Crystal, System, Theory, Remark, Result
Mg diffusion along the coincidence interface of Cu(111) with C-terminated 3C-SiC(-1-1-1), "matched at 13:9 surface cells, rotated by 13.9°, SiC strained by -1.4% and -1.4%", r²SCAN, this method missed its lab check; an idealized interface, relative stability of substitutional Mg (energy above the lowest-energy Mg state there) 0.00 eV; energy difference between the substitutional Mg–vacancy pair on Cu sites and the most stable state of Mg there 0.31 eV
diffusion of magnesium along the Σ3 (112)[1-10] symmetrical tilt grain boundary in face-centered cubic copper, -, RPBE, the same calculation in r2SCAN missed its lab check, "relative stability of substitutional Mg (energy above the lowest-energy Mg state there) 0.00 eV; energy difference between the substitutional Mg–vacancy pair on Cu sites and the most stable state of Mg there 0.50 eV; relative energy of the Mg interstitial or interstitialcy, referenced to the most stable Mg state there 0.95 eV"
Mg diffusion along the coincidence-site-lattice interface between Cu(111) and N-terminated WC-structured TaN(0001), "near-coincidence 4:3 cell, rotated through 30°, TaN layer under -0.6% and -0.6% in-plane strain", RPBE, the same calculation in r2SCAN missed its lab check; an idealized interface, relative stability of substitutional Mg (energy above the lowest-energy Mg state there) 0.00 eV; energy difference between the substitutional Mg–vacancy pair on Cu sites and the most stable state of Mg there 0.05 eV
diffusion of Mg along the coincidence interface between Rh(111) and Ti-terminated TiN(111), "near-coincidence 16:13 cell, rotated through 13.9°, TiN layer under -0.4% and -0.4% in-plane strain", r²SCAN, this method missed its lab check; an idealized interface, relative stability of substitutional Mg (energy above the lowest-energy Mg state there) 0.00 eV
diffusion of Mg along the coincidence interface between Ir(111) and Ti-terminated TiN(111), "near-coincidence 16:13 cell, rotated through 13.9°, TiN layer under 0.8% and 0.8% in-plane strain", GGA-PBEsol, the same calculation in r2SCAN missed its lab check; an idealized interface, relative stability of substitutional Mg (energy above the lowest-energy Mg state there) 0.00 eV